DFT results

1. BaB2GeO6 in #148: PET-OMat-S (machine-learned potential) c44 29.47 GPa, Hill-averaged Poisson ratio 0.316, isotropic aggregate VP 6.209 km/s, S-wave velocity of the polycrystalline material 3.223 km/s, θD from the mean sound velocity 466.6 K
2. LaNiAuGa in #160: SevenNet-0 (machine-learned potential) c44 26.80 GPa, Hill-averaged Poisson ratio 0.374, isotropic aggregate VP 3.739 km/s, S-wave velocity of the polycrystalline material 1.679 km/s, θD from the mean sound velocity 205.6 K
3. Ge3Si2C in #156: SevenNet-0 (machine-learned potential) c44 34.83 GPa, Hill-averaged Poisson ratio 0.330, Vickers hardness (empirical model) 4.711 GPa, isotropic aggregate VP 5.296 km/s, S-wave velocity of the polycrystalline material 2.666 km/s, θD from the mean sound velocity 339.4 K
4. La2O in P63mc: MACE-MPA-0 (machine-learned potential) c44 5.58 GPa, Hill-averaged Poisson ratio 0.369, isotropic aggregate VP 3.205 km/s, S-wave velocity of the polycrystalline material 1.462 km/s, θD from the mean sound velocity 169.6 K